First-principles data

DFT-r2SCAN run on Cd5ZnSSe5 in R3 finished: calculated band gap Eg = 1.28 eV